Calculated properties

hafnium zirconate (Pc, monoclinic), W atom occupying a Hf lattice site neighboring a La atom occupying a Hf lattice site, polar orthorhombic phase, Hf and Zr in alternate (001) planes, charge -1, spin 1, about C1 symmetry, nucleus: Zr with 7 O at 2.01 to 2.34 Å, 3.44 Å from the atom with the most spin
functional: DD-PBE0 on HSE06 geometries
remark: not checked against measurements
CQ(⁹¹Zr): 19.5 MHz

monoclinic ZrO2 (P21/c), Cl on O's site next to Nb on Zr's site, charge -1, spin 1/2, on the O site with 3 Zr at a mean 2.09 Å, about C1 symmetry, nucleus: Zr with 7 O at 2.11 to 2.31 Å, 3.02 Å from the atom with the most spin
functional: PBEsol on HSE06 geometries
remark: not checked against measurements
CQ(⁹¹Zr): -10.3 MHz